- RuCl2(CO) on the (0001) surface of ruthenium precovered with 4.9 iodine atoms per nm², surface cell area 1.02 nm²: rev-vdW-DF2 (remark: this method missed its lab check on clean surfaces; an adsorbed state may be short-lived) change in adsorption energy from the clean surface (positive if weaker) 0.71 eV
- COOH_ad on the molybdenum (110) facet already bearing Cp ligands at a surface density of 2.3 nm⁻², surface cell area 1.75 nm²: r2SCAN+rVV10//rev-vdW-DF2 (remark: the same calculation in rev-vdW-DF2 missed its lab check on clean surfaces; the clean surface's cell may differ in width) change in adsorption energy from the clean surface (positive if weaker) -0.03 eV
- HCl on the (111) surface of rhodium precovered with 7.0 chlorine atoms per nm², surface cell area 1.01 nm²: optB88-vdW//rev-vdW-DF2 (remark: the same calculation in rev-vdW-DF2 missed its lab check on clean surfaces; it binds differently on the clean surface) change in adsorption energy from the clean surface (positive if weaker) 0.06 eV